Calculated properties

At the r²SCAN + spin-orbit coupling level, CoLaO$_3$ [C2/c] shows a valence spin splitting of 0.00 meV, a valence spin splitting coefficient α of 0.00 eV Å, a conduction spin splitting of 0.00 meV and a conduction spin splitting coefficient α of 0.00 eV Å.
According to r²SCAN + spin-orbit coupling, Al$_4$SrSe$_7$ [Pmn2$_1$] has a valence spin splitting of 25 meV and a conduction spin splitting of 0.00 meV.
According to r²SCAN + spin-orbit coupling, Al$_3$Li$_3$SiO$_8$ [R$\bar{3}$m] has a valence spin splitting of 0.00 meV, a valence spin splitting coefficient α of 0.00 eV Å, a conduction spin splitting of 0.00 meV and a conduction spin splitting coefficient α of 0.00 eV Å.
At the r²SCAN + spin-orbit coupling level, C$_2$H$_{18}$N$_{18}$ [P$\bar{1}$] shows a valence spin splitting of 0.00 meV, a valence spin splitting coefficient α of 0.00 eV Å, a conduction spin splitting of 0.00 meV and a conduction spin splitting coefficient α of 0.00 eV Å.